rev-vdW-DF2 run on SnGe3Se2Te2 (Pm) (remark: doubtful: the gap is so narrow that the bands may be inverted) finished: hole mass (harmonic mean over directions) = 0.257 m_e
DFT-r2SCAN run on Na5LiS6 (Amm2), -2.25% biaxial strain in the (001) plane finished: hole mass (harmonic mean over directions) = 0.909 m_e, energy relative to the unstrained cell = 4.512 meV/atom, mean in-plane stress, positive in tension = -1.561 GPa
DFT-PBEsol run on HfZr2SiO8 (Pmmm) finished: hole mass (harmonic mean over directions) = 2.444 m_e
DFT-r2SCAN run on rhombohedral O14 Sn1 Ti3 Y4 (No. 166), [1-100], [11-20] shear strain component = +1.5% (remark: doubtful) finished: hole mass (harmonic mean over directions) = 1.152 m_e
LAK run on TiO2 (Fm-3m), on the lattice of ZrO2 finished: hole mass (harmonic mean over directions) = 0.583 m_e; vs experimental value: unstrained TiO2 (anatase, I41/amd): hole mass = 0.8 m_e
DFT-PBE run on arsenopyrite FeAsS, [100], [010] shear strain component = +6.75% (remark: doubtful) finished: hole mass (harmonic mean over directions) = 1.609 m_e
PBE+D3(BJ) run on rhombohedral Al1 Bi1 O3 (No. 160) finished: hole mass (harmonic mean over directions) = 1.407 m_e
DFT-PBE run on rhombohedral Cr1 Ga1 O3 (No. 155) (remark: doubtful) finished: hole mass (harmonic mean over directions) = 3.613 m_e
PBE+D3(BJ) run on Al2SeS (P3m1), at 4.5 GPa finished: hole mass (harmonic mean over directions) = 0.408 m_e
DFT-PBE run on 21R-SiC (R3m), +3.6% biaxial strain in the (0001) plane, other dimensions held finished: hole mass (harmonic mean over directions) = 0.503 m_e, energy relative to the unstrained cell = 45.58 meV/atom, mean in-plane stress, positive in tension = 17.91 GPa; vs experimental value: unstrained SiC (6H, P63mc): hole mass = 1 m_e (single overall value)
DFT-PBE run on α-Si3N4 (P31c), +2.4% biaxial strain in the (11-20) plane (remark: doubtful) finished: hole mass (harmonic mean over directions) = 1.473 m_e, energy relative to the unstrained cell = 16.78 meV/atom
PBEsol+D3(BJ) run on cubic perovskite KMgF3 (No. 221) (remark: doubtful) finished: hole mass (harmonic mean over directions) = 2.402 m_e